NbW2Mo9 in Immm, No. 71; HSE; theoretical band gap: 0.00 eV
ZrNbRuC in P63mc; MACE-MPA-0 (machine-learned potential); formation energy: -0.41 eV/atom
In2Si2O7 in C2/m, No. 12, +1% uniaxial strain along [001]; SOGGA; lowest optical phonon at the zone centre (negative if imaginary): 107.0 cm⁻¹
ordered Si0.5Sn0.5 in Cm, No. 8; GGA-PBEsol; formation energy: 0.25 eV/atom
HfTiB4 in Pmmm; SevenNet-l3i5 (machine-learned potential); lowest optical phonon at the zone centre (negative if imaginary): 179.3 cm⁻¹
Mg2GaGe in Amm2, No. 38; GGA-PBEsol; Poisson's ratio (Hill average): 0.307; longitudinal speed of sound in a polycrystal: 4.676 km/s; transverse speed of sound in a polycrystal: 2.466 km/s; elastic Debye temperature: 304.3 K
CsRbNa2BrCl3 in Cm, No. 8; r²SCAN (remark: without LO-TO splitting); highest zone-center phonon frequency: 191 cm-1
Mg4SiGeO8 in I-4; r²SCAN; mean electronic relative permittivity: 2.747; long-wavelength refractive index (mean over directions): 1.657; birefringence (extraordinary less ordinary index): -0.008
AgZn3InO5 in P1, No. 1; r²SCAN; lowest optical phonon at the zone centre (negative if imaginary): 47.24 cm⁻¹
AlB7P8 in P3m1, No. 156; r²SCAN; hole mass (harmonic mean over directions): 0.350 m_e; highest zone-centre vibration of the computed cell: 775.2 cm⁻¹; energy of mixing from BP and AlP in the P63mc structure: 151.9 meV/atom
Ba2CdBi2 in Cmc21, No. 36; GGA-PBEsol; density: 6.957 g/cm³; mean distance to the nearest neighbour: 3.180 Å; lattice constant a: 4.975 Å; lattice constant b: 18.42 Å; lattice constant c: 8.388 Å; mean distance from the Ba site to its first shell of neighbours: 3.784 Å
KNaAu2Te2 in Amm2, No. 38; HSE (remark: without LO-TO splitting); highest zone-center phonon frequency: 192 cm-1
VSe2 in Pnma, on the lattice of HfSe2; GGA-PBEsol; mean distance to the nearest neighbour: 2.609 Å; mean distance from the V site to its 9 nearest neighbours: 2.899 Å
Hf4AgC2S in P-6m2, No. 187; BEEF-vdW; formation energy: -0.93 eV/atom
MgCd2Se2Te in Imm2, No. 44; GGA-PBEsol; formation energy: -0.68 eV/atom
TiRh2Ge2 in I4/mmm, No. 139, +3% biaxial strain in the (001) plane, other dimensions held; GGA-PBEsol; lowest optical phonon at the zone centre (negative if imaginary): 32.91 cm⁻¹
Zn2ZrO4 in Pbam, No. 55; MS1; mean electron effective mass: 0.36 m_e
Ba2AuP in Fm-3m; PBEsol+D3 (remark: without LO-TO splitting); highest zone-center phonon frequency: 153 cm-1
V3Al in Pm-3n; RPA@PBEsol (remark: doubtful: it includes the strain energy of another functional's geometry); formation energy: -0.14 eV/atom
ordered Sc0.6Ga0.4N in C2/m, No. 12, on the lattice of Sc3In2N5; GW (G₀W₀@r2SCAN); theoretical band gap: 2.18 eV
Sc4TiN4 in I4/m; GGA-PBEsol; formation energy: -1.83 eV/atom
L12 Pd3Sn in Pm-3m, No. 221, +3% biaxial strain in the (110) plane; LDA; energy relative to the unstrained cell: 24.34 meV/atom; mean in-plane stress, positive in tension: 8.490 GPa
AgCuIn2Se4 in I-4, No. 82, +1.5% shear strain between [001] and [100]; GGA-PBEsol; energy relative to the unstrained cell: 0.437 meV/atom; shear stress: 0.370 GPa
CoPt3 in I4/mmm, No. 139; PET-OMat-S (machine-learned potential); elastic constant C44: 93.39 GPa; Poisson's ratio (Hill average): 0.344; longitudinal speed of sound in a polycrystal: 4.130 km/s; transverse speed of sound in a polycrystal: 2.013 km/s; elastic Debye temperature: 275.2 K